Calculated properties

At the r2SCAN+rVV10//rev-vdW-DF2 level, the step N2H4* → NH2NH* + H* on p-cymene-precovered Ru(10-15) (0.6 p-cymene/nm²) (1.69 nm² cell, cymene: p-cymene) (remark: not checked against measurements; the search may have missed a lower arrangement of the layer) shows a ΔE of reaction with adsorbates at infinite separation of -0.57 eV.
At the ωB97M-V//ωB97X-D3(BJ) level, the gas-phase protolysis SiHCl2I + HI → SiCl2I2 + H2 shows a ratio of the Eckart tunneling-corrected to the uncorrected rate constant for the highest TS at 100 °C of 1.7, a ratio of the Eckart tunneling-corrected to the uncorrected rate constant for the highest TS at 200 °C of 1.4, a ratio of the Eckart tunneling-corrected to the uncorrected rate constant for the highest TS at 300 °C of 1.2 and a ratio of the Eckart tunneling-corrected to the uncorrected rate constant for the highest TS at 400 °C of 1.2.
At the ωB97M-V//ωB97X-D3(BJ) level, the gas-phase conversion of MoCl4 to Mo(CH3S)Cl3 via protonolysis by CH3SH with release of HCl (remark: this method missed its lab check on transition metals' reaction enthalpies) shows a molar reaction enthalpy ΔrH at T = 298 K of 13.6 kJ/mol, a reaction Gibbs free energy (T = 100 °C, p = 1 bar) of 13.8 kJ/mol, a reaction Gibbs free energy (T = 200 °C, p = 1 bar) of 14.5 kJ/mol, a reaction Gibbs free energy (T = 300 °C, p = 1 bar) of 15.1 kJ/mol and a reaction Gibbs free energy (T = 400 °C, p = 1 bar) of 15.7 kJ/mol.
At the HSE06 on r2SCAN geometries level, an O atom (bonded to 1 Ga and 2 Zn; 3.20 Å from the defect) at interstitial H (charge -1; as H on metal; nearest metals Zn at 1.6 Å, Zn at 1.9 Å, Ga at 2.5 Å, Zn at 2.6 Å and Ga at 3.0 Å) in amorphous In-Ga-Zn oxide (In:Ga:Zn = 1:1:2) (remark: such values missed their lab check; a learned potential made the glass; usually not the lowest form at this charge) shows a NQCC C_Q for ¹⁷O of 4.23 MHz.
At the RPBE//rev-vdW-DF2 level, the CH2C(O)CHC(CH)O* fragmentation step giving CH2C(O)CHCO* + CH* on an Pt(111) slab shows a forward barrier Ea,fwd, referenced to the adsorbed reactant of 0.93 eV.
At the PBEsol ΔSCF on r2SCAN+rVV10 geometries level, a surface Al atom (bonded to 5 O, and to S of the adsorbate; 1.5 Å below the adsorbate-free surface's top heavy atom) beside reacted EtSH (split into C2H5S (on Al) and H (on O)) on hydroxyl-terminated alpha-Al2O3(1-102) with 4.1 terminal and 4.1 bridging OH groups per square nanometer (adsorbate coverage of 0.82 per nm²) (remark: its lab check passed, but had no case like this; its calibration, in a metal, may not carry over; other products may be lower) shows an EB(Al 2p3/2) (adsorbate-free surface E_vac = 0, calibrated to one experimental line) of 78.69 eV.
According to HISS, Se at the O position in monoclinic ZrO2 (at the O site with 3 Zr neighbors (average distance 2.09 Å), spin moment 0 μB in the +8 charge state and 1 μB in the +7 charge state) (remark: it has rearranged away from the named sites; one charge is never the lowest (negative U); an unsure charge correction; the host also self-traps holes; such values missed their lab check) has an E_opt (vertical), hole photoionization to the valence band from charge +8 of 4.12 eV.
At the r2SCAN+rVV10//rev-vdW-DF2 level, the reaction [CH3][N]1[SiH]2[N]([CH3])[C]12[CH3]* → cyclo[C(CH3)(NCH3)N(CH3)SiH]* on Ni(111) (remark: the same calculation in rev-vdW-DF2 missed its lab check; it probably has a faster way to split; only an estimate, as no saddle converged; the top lies below the separated reactants or products) shows a forward barrier Ea,fwd, referenced to the adsorbed reactant of 0.68 eV and an ETS relative to the gas-phase reactant of -3.22 eV.
At the LAK on r2SCAN geometries level, an In atom (bonded to 5 O; 3.52 Å from the defect) at interstitial H (charge -1; as H on metal; nearest metals In at 1.8 Å, In at 2.1 Å, In at 2.3 Å, In at 2.8 Å and In at 3.5 Å) in amorphous indium-gallium oxide (3:1 In:Ga) (remark: such values missed their lab check, which had only other elements; a learned potential made the glass; usually not the lowest form at this charge) shows a quadrupole coupling constant C_Q of ¹¹⁵In of 236 MHz.
According to LDA, a CuInP2S6-type CuInP2Se6 monolayer (at -1% biaxial strain, in a form with the mobile ion in the middle plane, moved towards the other metal, on the polar form's lattice) (remark: not checked against measurements) has an energy difference ΔE vs. the polar structure of 37.85 meV per 10-atom cell.
According to r2SCAN on r2SCAN+rVV10 geometries, a surface Zn atom (bonded to 4 O; 2.6 Å below the adsorbate-free surface's top heavy atom) beside reacted Zr(NEtMe)4 (turned into C12H33N4Zr (with H from the slab, on Ga and O)) on amorphous InGaZnO4 with 6.9 OH per nm² (coverage 0.43 per nm²) (remark: one small patch, and a learned potential made the glass; the surface is metastable, as it has a lower form; other products may be lower) has a Bader charge on Zn in the ground state of 1.31 e and a Bader charge of Zn with the core hole (hole charge included) of 1.90 e.
At the HSE06 on r2SCAN geometries level, an In atom (bonded to 5 O; 2.74 Å from the defect) at interstitial H (charge +1; as a hydroxyl; nearest metals Zn at 2.4 Å, In at 2.6 Å, In at 2.7 Å, In at 2.8 Å and In at 3.4 Å) in amorphous 3:1:1 indium-gallium-zinc oxide (remark: such values missed their lab check, which had only other elements; a learned potential made the glass) shows a quadrupole coupling constant C_Q of ¹¹⁵In of 201 MHz.
At the rev-vdW-DF2 level, the AlH(acac) fragment on mixed-terminated (Al/Ru) RuAl(110) (acac: acetylacetonate) shows an Al-H bond length of the adsorbed species of 1.90 angstrom.
According to r2SCAN+rVV10, the band of the rock of CH3 bonded to Si (mixed with the antisymmetric Si-C stretch of CH3 bonded to Si; the 3rd highest in wavenumber of 3 such; 2 modes per cell) at the reacting site after the step SiMe3(NMe2) → SiMe3* + NMe2* on clean Au(111) surface (A_cell = 1.2 nm²) (remark: such values missed their lab check in r2SCAN+rVV10; the real surface's full reconstruction is left out; the product may have lower forms) has a harmonic vibrational frequency (intensity-weighted average) of 674 cm-1 and a harmonic vibrational frequency upon H-to-D isotopic substitution of 516 cm-1.
At the r2SCAN on HSE06 geometries level, a complex of Au on a lattice site and Sb on a lattice site in Si-I (charge 0, spin 1, about C3v symmetry, nucleus: Sb with 3 Si at 2.52 to 2.53 Å and 1 Au at 2.62 Å, part of the defect, 2.62 Å from the atom with the most spin) (remark: the ground state is unsure) shows a ¹²¹Sb nuclear quadrupole coupling constant of 273 MHz and a net spin within the atom's Voronoi cell of 0.007 electrons.
At the rev-vdW-DF2 level, the band of the antisymmetric Ru-C stretch of CH bonded to two C and Ru (2 modes per cell) at the reacting site after the step RuCp2 → Ru(C5H5)* + C5H5* on clean Cu(111) surface (A_cell = 0.9 nm²) (remark: the product may have lower forms) shows an average interatomic distance in the bonds that stretch of 2.168 angstrom.
According to r²SCAN, an O atom (bonded to 1 In and 2 Ga; 2.83 Å from the defect) at interstitial H (charge -1; as H on metal; nearest metals Ga at 1.5 Å, Ga at 2.7 Å, Ga at 2.9 Å, In at 3.2 Å and Ga at 3.3 Å) in amorphous indium-gallium oxide (1:5 In:Ga) (remark: such values missed their lab check; a learned potential made the glass; usually not the lowest form at this charge; includes a lasting rearrangement of the glass) has a NQCC C_Q for ¹⁷O of 5.96 MHz and a quadrupole asymmetry parameter η of 0.26.
At the ωB97M-V/SMD//B3LYP-D4 level, HF2⁻ attack on a Hf(OH)3-OHf(OH)3 cluster representing HfO2 with Hf–O bond rupture in aqueous medium (4 extra explicit H2O, [etchant] = 1 M, incoming ligand coordinates to the metal first) (remark: this method missed its lab check; the change with temperature is unreliable; the metal has fewer neighbors than in many solids, so may react far more easily than its film; the metal may hold too few waters; ωB97M-V's barriers on metals are below measured ones; forms with a further bridge, which can be much lower, were left out) shows a Gibbs free energy of activation ΔG‡ at 80 °C for the greatest climb from the reactants or any previously reached minimum of 56.9 kJ/mol and a log10 k (Eyring, per bond, k in s⁻¹, 80 °C, 1 M etchant) of 4.5.
At the HISS level, a Ge DB backed by three Ge atoms near the Ge(001)/GeO2 interface (1.5 Å into the Ge from interface 2, total charge 0, reaction: Ge• + HCl → Ge-Cl + H) (remark: one path at one site in one model; an end point may not be fully relaxed; not checked against measurements) shows an E(separated products) − E(separated reactants) of 1.80 eV.
According to HSE06 on r2SCAN geometries, a Zn atom (bonded to 4 O; 2.50 Å from the defect) at an O vacancy (charge +2; the missing O was bonded to 1 In and 3 Zn; nearest metals Zn at 2.2 Å, In at 2.3 Å, Zn at 2.3 Å, Zn at 2.5 Å and Zn at 3.3 Å) in amorphous In-Zn oxide (In:Zn = 1:5) (remark: such values missed their lab check; a learned potential made the glass; the sign means little, as η is near 1) has a ⁶⁷Zn quadrupole coupling constant (C_Q) of -16.4 MHz.
According to r²SCAN, Sc diffusion via vacancies in hafnium nitride (HfN) (Fm-3m, No. 225) (Hf-site substitutional–vacancy pair, vacancy also on the Hf site) (remark: this method missed its lab check) has a diffusion activation energy at constant vacancy concentration of 4.71 eV.
At the rev-vdW-DF2 level, O2_ads → 2 O_ads on Rh(211) (CH2CHCH2 precoverage = 2.8 nm⁻²) (lateral cell area: 1.07 nm²) (remark: not checked against measurements; the layer rearranges into a higher form than its reference, and a lower one may exist) shows a ΔE of reaction with adsorbates at infinite separation of -2.07 eV.
According to PBEsol, diffusion of the Si vacancy along the coincidence interface of tetragonal MoSi2(110) with TiN(001) (6:12 surface unit cells, twist angle 1.7°, in-plane strain in TiN of 2.7% and -3.8%) (remark: the same calculation in r2SCAN missed its lab check; an idealized interface) has a defect segregation energy with respect to bulk MoSi2 (negative = bound) of -1.52 eV.
At the BEEF-vdW on rescaled rev-vdW-DF2 geometries level, subsurface Cl interstitial at the Al-terminated Al3Ti(110) surface (Cl in its lowest-energy position at 2.15–5 Å depth, 1.4 atoms nm⁻²) (remark: the same calculation in rev-vdW-DF2 missed its lab check on pure metals; metastable, as a structure with a displaced host atom lies over 1 eV lower) shows an absorption energy E_abs of Cl referenced to HCl(g) − 1/2 H2(g) (negative when exothermic) of 4.58 eV and an energy relative to adsorbed Cl of 5.89 eV.